DFT results

Calculations on Ir2Pt12Rh (I4/m, No. 87) with DFT-LDA (remark: doubtful: it includes the strain energy of another functional's geometry) yield an energy of mixing from RhPt4 and IrPt4 in the I4/m structure of -1.341 meV/atom.